Calculated properties

According to DFT (r2SCAN), PtCdSb (F-43m) has a density of 10.78 g/cm³, a decomposition energy ΔE_d (compound minus competing phases) of 36 meV per atom, an E_coh of 3.51 eV/atom and a Fermi-level density of states of 0.35 per eV per atom.